Simulation summary

crystal; space group; system; functional; remark; surface formation energy [J/m2]
NaSr5Zn6O12; P21; (10-1) surface; r2SCAN meta-GGA; -; 0.85
SrO2; P3121; (10-12) surface; r2SCAN meta-GGA; -; 0.42
CuGa4Li2(112) surface; P4/mmm; -; r2SCAN meta-GGA; -; 0.74
Ni3Sb3Ti2(010) surface; Imm2; non-spin-polarized; r2SCAN meta-GGA; -; 1.27
HoErOsB6; Pbam; (231) surface; r2SCAN+rVV10; -; 2.80
Cu2O4Po(211) surface; I41/a; -; r2SCAN+U+rVV10; may be polar; 1.23
Pt7ReRu8Sc15V(11-23) surface; R3m; -; DFT (PBEsol); -; 2.18
Ba24F24N7Rh(001) surface; Cm; -; r2SCAN meta-GGA; -; 0.34
BNZr4(20-1) surface; C2/m; -; r2SCAN meta-GGA; -; 1.90
BBe8Cl3F16(031) surface; Imm2; -; r2SCAN meta-GGA; -; 0.45
Ge3O12Te2(21-30) surface; P-6; -; r2SCAN meta-GGA; may be polar; 0.73
As2Ba4Bi5(20-1) surface; P2/m; -; r2SCAN+rVV10; -; 0.49
CsCuHfSSe2(011) surface; Cmcm; -; r2SCAN meta-GGA; -; 0.37
Al3FeNbSc(10-11) surface; R-3m; -; r2SCAN meta-GGA; -; 1.75
AsNiSe(001) surface; Pmn21; non-spin-polarized; r2SCAN+rVV10; -; 0.82
Mg32S6Se25Te(11-21) surface; P-6m2; -; r2SCAN meta-GGA; -; 0.61